Calculated properties

MS-PBEl predicts that a neutral In-on-Pt antisite (site 2 of 3) in Y2Pt4InGa3 (P-4m2) (30-atom cell, from the pure elements) (remark: doubtful: it includes the strain energy of another functional's geometry) has a formation energy E_f of 1.77 eV.